1. monoclinic Y6GeAs2S3 [#12]: DFT (r2SCAN) real part of the dielectric function at 633 nm 5.0, ε2 at 633 nm 5.8
2. rhombohedral intermetallic Sc13Ni6In [#166]: DFT (r2SCAN) average Bader charge of Ni -1.94 e, average Bader charge of In -2.60 e